First-principles data

[r2SCAN] Sc2Os3Al (P63/mmc): shear modulus of elasticity = 55 GPa, Young's modulus (Y) = 152 GPa